First-principles data

Within r2SCAN+rVV10 on rescaled rev-vdW-DF2 geometries, a layer of atomic F on the Si-terminated C54-TiSi2(111) surface (axes a < b < c, 10.3 F atoms/nm²) (remark: the same calculation in rev-vdW-DF2 missed its lab check on pure metals; the clean surface is partly reconstructed; the layer reconstructs the surface, and other reconstructions may be lower) is found to have a mean adsorption energy per F atom (F taken from gaseous HF minus ½ H2, negative if exothermic) of -1.46 eV.
a layer of atomic F on the Al-terminated θ-CuAl2(001) surface (9.6 F atoms/nm²) was studied in rev-vdW-DF2 (remark: this method missed its lab check on pure metals; the layer reconstructs the surface, and other reconstructions may be lower), where its mean adsorption energy per F atom (F taken from gaseous HF minus ½ H2, negative if exothermic) equals -1.89 eV.